Simulation summary

## Mn substituting for Ti at the coherent interface of C54 TiSi2(001) with O-terminated α-quartz SiO2(0001), most stable site, one solute atom per 0.59 nm², matched at 1:1 surface cells, rotated by 0.1°, SiO2 strained by -2.9% and -3.4%, with a the shortest axis and c the longest
r2SCAN results
remark: an idealized interface, with no sites tried inside the SiO2
shortest Mn-Si distance from the solute: 2.33 Å
shortest Mn-O distance from the solute: 2.69 Å
shortest Mn-Ti distance from the solute: 2.97 Å
Bader charge of the Mn solute: 0.30 e
Hirshfeld magnetic moment of the Mn solute: 2.35 μB
Voronoi volume of the Mn solute: 13.3 Å³